Simulation summary

Formula & Symmetry & Method & Result \\
\hline
orthorhombic SnSr$_3$Te$_4$ & Pmm2 & HLE17 & direction-averaged hole mass m$_h$ (harmonic mean) 0.488 m₀ \\
rhombohedral Cs$_2$HgK$_2$Sb$_2$ & R$\bar{3}$m & r²SCAN & direction-averaged hole mass m$_h$ (harmonic mean) 1.267 m₀; Hill shear modulus 3.68 GPa; VRH Young's modulus 9.98 GPa; elastic stiffness constant C$_{11}$ 18.15 GPa; elastic stiffness constant C$_{12}$ 6.55 GPa \\
tetragonal AuLiO$_4$Sr$_2$ & P4/mmm & TASK & direction-averaged hole mass m$_h$ (harmonic mean) 1.343 m₀ \\
monoclinic CdLi$_2$S$_2$SiTe$_2$ & C2 & GGA-PBEsol & direction-averaged hole mass m$_h$ (harmonic mean) 1.157 m₀; Hill shear modulus 14.38 GPa; VRH Young's modulus 38.19 GPa; ν$_{VRH}$ 0.328; longitudinal acoustic velocity (polycrystalline average) 3.732 km/s \\